Calculated properties

Mg₄Ta₃NbN₈ (R-3m) by r²SCAN => Fermi-level DOS projected onto Ta 5d orbitals (per eV per Ta atom) 0.67, Fermi-level DOS projected onto Nb 4d orbitals (per eV per Nb atom) 0.97, Fermi-level DOS projected onto N 2p orbitals (per eV per N atom) 0.15